formula & case & functional & remark & result \\
\hline
shorted metal-ferroelectric-metal structure of Pca2_1 ZrO$_{2}$(001) with Mo(110) as top and bottom electrodes & 8 cation planes thick, bcc Mo strained to fit the film, abrupt single-domain model, polarization counted from cubic fluorite, with 1/2 O removed for each outermost cation at its top interface, polarized toward the top interface & LDA on r²SCAN+rVV10 geometries & the same calculation in HSE06 missed its lab check & n-type Schottky barrier with polarisation pointing away from the interface 1.11 eV; electron barrier height for polarization directed toward the interface 0.82 eV; p-type SBH (polarization away from the interface) 2.71 eV; φ$_{Bp}$ at the interface where P points from the film into the electrode 3.00 eV \\
parallel-plate capacitor of wurtzite-type Zn$_{0.67}$Mg$_{0.33}$O(0001) with both Ta(110) plates grounded & N = 8 cation planes, ordered supercell with zigzag chains of the less abundant cation, bcc Ta adapted to the film's in-plane lattice, single domain & RPBE on r²SCAN+rVV10 geometries & the same calculation in HSE06 missed its lab check; an interface reacted; carriers spilled into the film in r2SCAN+rVV10, so barriers and fields reflect a pinned band edge, not the interface & n-type Schottky barrier with polarisation pointing away from the interface -0.42 eV; electron barrier height for polarization directed toward the interface -0.36 eV; p-type SBH (polarization away from the interface) 2.26 eV; φ$_{Bp}$ at the interface where P points from the film into the electrode 2.20 eV \\
shorted metal-ferroelectric-metal structure of Pca2_1 Hf$_{0.5}$Zr$_{0.5}$O$_{2}$(001) with Mo(110) as top and bottom electrodes & 8 cation planes thick, ordered alloy, bcc Mo strained to fit the film, abrupt single-domain model, polarization counted from cubic fluorite, with Zr in place of all the outermost cations at its top interface, polarized away from the top interface & r²SCAN+rVV10 & the same calculation in HSE06 missed its lab check & n-type Schottky barrier with polarisation pointing away from the interface 1.81 eV; electron barrier height for polarization directed toward the interface 1.50 eV; p-type SBH (polarization away from the interface) 2.80 eV; φ$_{Bp}$ at the interface where P points from the film into the electrode 3.10 eV \\
MFM capacitor at V = 0 (film: Pca21 Hf$_{0.5}$Zr$_{0.5}$O$_{2}$ (001), both electrodes: TaN (111) with Ta termination) & t = 8 cation planes, cation-ordered alloy, rock-salt TaN strained to lattice-match the film, sharp single-domain model, P measured from the cubic fluorite phase, 1/2 O vacancies per outermost cation at the top interface, P directed toward the top interface & PBEsol on r²SCAN+rVV10 geometries & the same calculation in HSE06 missed its lab check; an electrode reconstructed & n-type Schottky barrier with polarisation pointing away from the interface 0.79 eV; electron barrier height for polarization directed toward the interface 0.47 eV; p-type SBH (polarization away from the interface) 3.24 eV; φ$_{Bp}$ at the interface where P points from the film into the electrode 3.56 eV \\
shorted capacitor of monoclinic (P21/c) ZrO2 (001) between Ni(001) electrodes & 8-cation-plane film at the polar phase's lattice, twofold axis a ∥ the polar phase's long axis, fcc Ni strained to fit the film, abrupt single-domain & PBEsol on r²SCAN+rVV10 geometries & the same calculation in HSE06 missed its lab check & conduction band offset from the electrode Fermi level, mean of both interfaces 0.95 eV; valence band offset to the electrode Fermi level, averaged over both interfaces 2.70 eV \\
shorted metal-ferroelectric-metal structure of Pca2_1 Hf$_{0.5}$Zr$_{0.5}$O$_{2}$(111) with Re(0001) as top and bottom electrodes & 6 cation monolayers, chemically ordered, hcp Re epitaxially strained to the ferroelectric, atomically sharp interfaces, monodomain, P referenced to the Fm-3m fluorite phase & PBEsol with a finer k-mesh on r²SCAN+rVV10 geometries & the same calculation in HSE06 missed its lab check & n-type Schottky barrier with polarisation pointing away from the interface 1.42 eV; electron barrier height for polarization directed toward the interface 1.55 eV; p-type SBH (polarization away from the interface) 2.60 eV; φ$_{Bp}$ at the interface where P points from the film into the electrode 2.47 eV \\
(0001)-oriented wurtzite-type ZnO between N-terminated WN(0001) electrodes at zero bias & 8-cation-layer film, WN electrodes (NiAs structure) strained to the film's lattice, monodomain, sharp interfaces & PBEsol on r²SCAN+rVV10 geometries & the same calculation in HSE06 missed its lab check; an electrode reconstructed; a band edge is near the Fermi level in r2SCAN+rVV10, so carriers may spill into the film & n-type Schottky barrier with polarisation pointing away from the interface -0.21 eV; electron barrier height for polarization directed toward the interface 0.05 eV; p-type SBH (polarization away from the interface) 0.91 eV; φ$_{Bp}$ at the interface where P points from the film into the electrode 0.66 eV \\
a shorted capacitor of polar (Pca21) Hf0.5Zr0.5O2 (001) between N-ended TiN(111) electrodes & 8 cation planes thick, ordered alloy, rock-salt TiN strained to fit the film, abrupt single-domain model, polarization counted from cubic fluorite, with 1 O removed for each outermost cation at its top interface, polarized away from the top interface & HSE06 band edges on the r²SCAN+rVV10 line-up & this method missed its lab check & n-type Schottky barrier with polarisation pointing away from the interface 2.67 eV; electron barrier height for polarization directed toward the interface 4.82 eV; p-type SBH (polarization away from the interface) 3.18 eV; φ$_{Bp}$ at the interface where P points from the film into the electrode 1.04 eV \\
a shorted capacitor of polar (Pca21) ZrO2 (001) between B-ended TiB2(0001) electrodes & 8 cation planes thick, AlB2-type TiB2 strained to fit the film, abrupt single-domain model, polarization counted from cubic fluorite & PBEsol with a finer k-mesh on r²SCAN+rVV10 geometries & the same calculation in HSE06 missed its lab check & n-type Schottky barrier with polarisation pointing away from the interface 1.34 eV; electron barrier height for polarization directed toward the interface 1.97 eV; p-type SBH (polarization away from the interface) 2.55 eV; φ$_{Bp}$ at the interface where P points from the film into the electrode 1.92 eV \\
a shorted capacitor of polar (Pca21) HfO2 (111) between Ru(0001) electrodes & 6 cation planes thick, hcp Ru strained to fit the film, abrupt single-domain model, polarization counted from cubic fluorite, with 1/2 O removed and 1/2 F added for each outermost cation at its top interface, polarized away from the top interface & LDA on r²SCAN+rVV10 geometries & the same calculation in HSE06 missed its lab check & n-type Schottky barrier with polarisation pointing away from the interface 1.51 eV; electron barrier height for polarization directed toward the interface 1.95 eV; p-type SBH (polarization away from the interface) 2.78 eV; φ$_{Bp}$ at the interface where P points from the film into the electrode 2.34 eV \\
parallel-plate capacitor of wurtzite-type Al$_{0.67}$Sc$_{0.33}$N(0001) with both Pt(111) plates grounded & 8 cation planes thick, ordered alloy with zigzag chains of the rarer cation, fcc Pt strained to fit the film, abrupt single-domain model, with Hf in place of all the outermost cations at its top interface, polarized toward the top interface & RPBE on r²SCAN+rVV10 geometries & the same calculation in HSE06 missed its lab check & n-type Schottky barrier with polarisation pointing away from the interface 1.39 eV; electron barrier height for polarization directed toward the interface 0.83 eV; p-type SBH (polarization away from the interface) 1.30 eV; φ$_{Bp}$ at the interface where P points from the film into the electrode 1.86 eV \\
short-circuited RuAl(110)/Hf$_{0.5}$Zr$_{0.5}$O$_{2}$(001)/RuAl(110) capacitor with a ferroelectric Pca2_1 film & N = 8 cation planes, ordered alloy, CsCl-type RuAl electrodes strained to the film, abrupt, single domain, P zero in cubic fluorite, 1/2 extra N per outermost cation at the top interface, P pointing toward the bottom interface & LDA on r²SCAN+rVV10 geometries & the same calculation in HSE06 missed its lab check & n-type Schottky barrier with polarisation pointing away from the interface 1.46 eV; electron barrier height for polarization directed toward the interface 1.38 eV; p-type SBH (polarization away from the interface) 2.54 eV; φ$_{Bp}$ at the interface where P points from the film into the electrode 2.62 eV \\
shorted capacitor of polar (Pca21) Hf0.5Zr0.5O2 (001) on Ti-ended TiN(111) and under Au(111) & 8 cation planes thick, ordered alloy, rock-salt TiN and fcc Au strained to fit the film, abrupt single-domain model, polarization counted from cubic fluorite, polarized toward the top interface & RPBE on r²SCAN+rVV10 geometries & the same calculation in HSE06 missed its lab check; an electrode reconstructed & n-type Schottky barrier with polarisation pointing away from the interface 1.14 eV; electron barrier height for polarization directed toward the interface 3.18 eV; p-type SBH (polarization away from the interface) 3.11 eV; φ$_{Bp}$ at the interface where P points from the film into the electrode 1.06 eV \\
short-circuited TaN(111)/ZrO$_{2}$(100)/TaN(111) heterostructure with Ta-terminated TaN and with ZrO$_{2}$ in the tetragonal P42/nmc phase & d = 8 cation planes, strain-clamped to the polar phase, pseudocubic (pc) setting, in-plane 4-fold axis along the polar phase's long axis, rock-salt TaN coherently strained to it, sharp single-domain model & TASK on r²SCAN+rVV10 geometries & the same calculation in HSE06 missed its lab check; an electrode reconstructed & conduction band offset from the electrode Fermi level, mean of both interfaces 0.70 eV; valence band offset to the electrode Fermi level, averaged over both interfaces 4.64 eV \\
parallel-plate capacitor of wurtzite-type Al$_{0.67}$Sc$_{0.33}$N(0001) with both Mo(110) plates grounded & 8 cation planes thick, ordered alloy with zigzag chains of the rarer cation, bcc Mo strained to fit the film, abrupt single-domain model, with 1/3 N added for each outermost cation at its top interface, polarized toward the top interface & PBEsol on r²SCAN+rVV10 geometries & the same calculation in HSE06 missed its lab check & n-type Schottky barrier with polarisation pointing away from the interface 0.81 eV; electron barrier height for polarization directed toward the interface 1.30 eV; p-type SBH (polarization away from the interface) 2.05 eV; φ$_{Bp}$ at the interface where P points from the film into the electrode 1.56 eV \\
a shorted capacitor of wurtzite ZnO (0001) between Zr(0001) electrodes & 8 cation planes thick, hcp Zr strained to fit the film, single domain & spin-polarized r²SCAN+rVV10 on geometries relaxed without spin & the same calculation in HSE06 missed its lab check; an interface reacted; sensitive to the k-mesh; a band edge is near the Fermi level in r2SCAN+rVV10, so carriers may spill into the film & n-type Schottky barrier with polarisation pointing away from the interface -0.19 eV; electron barrier height for polarization directed toward the interface -0.29 eV; p-type SBH (polarization away from the interface) 1.37 eV; φ$_{Bp}$ at the interface where P points from the film into the electrode 1.47 eV \\
short-circuited Ir(001)/PbTiO$_{3}$(001)/Ir(001) capacitor with a tetragonal P4mm film & 16 cation planes thick, TiO$_{2}$ bottom and PbO top terminations, fcc Ir coherently strained to the film, atomically sharp monodomain model, downward polarization (away from the top interface) & LDA on r²SCAN+rVV10 geometries & the same calculation in HSE06 missed its lab check; carriers spilled into the film in r2SCAN+rVV10, so barriers and fields reflect a pinned band edge, not the interface & n-type Schottky barrier with polarisation pointing away from the interface 0.54 eV; electron barrier height for polarization directed toward the interface -0.47 eV; p-type SBH (polarization away from the interface) 1.03 eV; φ$_{Bp}$ at the interface where P points from the film into the electrode 2.04 eV \\
parallel-plate capacitor of wurtzite-type AlN(0001) with both Pt(111) plates grounded & 8 cation planes thick, fcc Pt strained to fit the film, abrupt single-domain model, with 1 N added for each outermost cation at its top interface, polarized away from the top interface & LDA on r²SCAN+rVV10 geometries & the same calculation in HSE06 missed its lab check; an electrode reconstructed & n-type Schottky barrier with polarisation pointing away from the interface 3.58 eV; electron barrier height for polarization directed toward the interface 3.09 eV; p-type SBH (polarization away from the interface) 0.73 eV; φ$_{Bp}$ at the interface where P points from the film into the electrode 1.22 eV \\
shorted metal-ferroelectric-metal structure of Pca2_1 ZrO$_{2}$(001) with Hf(0001) as top and bottom electrodes & film thickness: 8 cation planes, electrodes: hcp Hf strained to the film, interfaces: abrupt, single domain, P reference: cubic fluorite & RPBE on r²SCAN+rVV10 geometries & the same calculation in HSE06 missed its lab check & n-type Schottky barrier with polarisation pointing away from the interface 0.60 eV; electron barrier height for polarization directed toward the interface 0.44 eV; p-type SBH (polarization away from the interface) 3.33 eV; φ$_{Bp}$ at the interface where P points from the film into the electrode 3.48 eV \\
a shorted capacitor of wurtzite Al0.67Sc0.33N (0001) between Ti-ended TiN(111) electrodes & 8 cation planes thick, ordered alloy with zigzag chains of the rarer cation, rock-salt TiN strained to fit the film, single domain, with Mg in place of all the outermost cations at its top interface, polarized toward the top interface & HSE06 band edges on the r²SCAN+rVV10 line-up & this method missed its lab check; the electrode is strained by up to 5.6%; an interface reacted & n-type Schottky barrier with polarisation pointing away from the interface 0.87 eV; electron barrier height for polarization directed toward the interface 1.58 eV; p-type SBH (polarization away from the interface) 3.29 eV; φ$_{Bp}$ at the interface where P points from the film into the electrode 2.58 eV \\
shorted metal-ferroelectric-metal structure of Pca2_1 Hf$_{0.5}$Zr$_{0.5}$O$_{2}$(001) with Ag(110) as top and bottom electrodes & 8 cation planes in the ordered alloy film, lattice mismatch taken up by straining the fcc silver, sharp-interface monodomain model, polarization relative to the cubic fluorite parent & PBEsol with a finer k-mesh on r²SCAN+rVV10 geometries & the same calculation in HSE06 missed its lab check; the electrode is strained by up to 6.8%; an electrode reconstructed & n-type Schottky barrier with polarisation pointing away from the interface 2.54 eV; electron barrier height for polarization directed toward the interface 2.06 eV; p-type SBH (polarization away from the interface) 1.53 eV; φ$_{Bp}$ at the interface where P points from the film into the electrode 2.01 eV \\
shorted metal-ferroelectric-metal structure of Pca2_1 Hf$_{0.5}$Zr$_{0.5}$O$_{2}$(001) with W(110) as top and bottom electrodes & 8 cation planes thick, ordered alloy, bcc W strained to fit the film, abrupt single-domain model, polarization counted from cubic fluorite, with Mo in place of all the outermost cations and 1 O added for each outermost cation at its top interface, polarized toward the top interface & PBEsol with a finer k-mesh on r²SCAN+rVV10 geometries & the same calculation in HSE06 missed its lab check & n-type Schottky barrier with polarisation pointing away from the interface 1.33 eV; electron barrier height for polarization directed toward the interface 1.89 eV; p-type SBH (polarization away from the interface) 2.73 eV; φ$_{Bp}$ at the interface where P points from the film into the electrode 2.17 eV \\
wurtzite Al$_{0.86}$B$_{0.14}$N(0001) thin film sandwiched between MoSi$_{2}$(110) electrodes under short-circuit conditions & 8 cation planes thick, ordered alloy with zigzag chains of the rarer cation, tetragonal MoSi2 strained to fit the film, abrupt single-domain model & LDA on r²SCAN+rVV10 geometries & the same calculation in HSE06 missed its lab check; an electrode reconstructed & n-type Schottky barrier with polarisation pointing away from the interface 2.51 eV; electron barrier height for polarization directed toward the interface 2.16 eV; p-type SBH (polarization away from the interface) 1.99 eV; φ$_{Bp}$ at the interface where P points from the film into the electrode 2.34 eV \\
shorted metal-ferroelectric-metal structure of Pca2_1 ZrO$_{2}$(001) with V(110) as top and bottom electrodes & 8-cation-layer film, bcc-V strained to the film lattice, abrupt monodomain model, polarization referenced to the cubic fluorite phase & RPBE on r²SCAN+rVV10 geometries & the same calculation in HSE06 missed its lab check; a band edge is near the Fermi level in r2SCAN+rVV10, so carriers may spill into the film; electrons in the film probably pin an interface's barrier & electron barrier height for polarization directed toward the interface 0.24 eV \\